1. MgLa2FeO6 (C2/m): MS-B86bl largest atomic spin magnetic moment 1.724 μB
2. plutonium(III) iodide (PuI3), 2D sheet: GGA-PBEsol largest atomic spin magnetic moment 4.937 μB